First-principles data

Within r²SCAN+rVV10, the reaction Si-H* + Si2Cl6 → Si-Cl* + SiH(SiCl3)Cl2 on 2×1-reconstructed Si(100) with both atoms of each dimer terminated by one H apiece (1.18 nm² cell) is found to have a length of the Si-Cl bond created by the reaction, measured in the product of 2.08 Å.